First-principles data

- I6PdS2 in P-1: rev-vdW-DF2 energy of formation -0.33 eV/atom